CaIrGe2 (Cmcm) by r²SCAN → universal anisotropic index 1.9